DFT results

We ran MACE-MPA-0 (machine-learned potential) on Ni4AgSb [C2/m] and found that its mean atomic volume is 13.4 Å^3/atom.
When AgSeSrTe2Y [Cmcm, No. 63] is calculated with SevenNet-0 (machine-learned potential), the mean atomic volume is 29.2 Å^3/atom.